First-principles data

| compound | system | theory | remark | out-of-plane IR intensity per cell [km/mol] |
|---|---|---|---|---|
| α-cristobalite SiO$_2$(101) surface with 4.9 single silanol groups per nm² | band of the symmetric N-C stretch of CH3 bonded to N (2 modes per cell) at the reacting site after the step O-SiMe3* + ZrCp(NMe2)3 → O-Zr(C5H5)(NMe2)2* + SiMe3(NMe2) (earlier: SiMe3(NMe2) binds at O-H and loses NMe2 as HNMe2), in-plane cell area of 1.6 nm² | rev-vdW-DF2 | not checked against measurements; the product may have lower forms | 17 |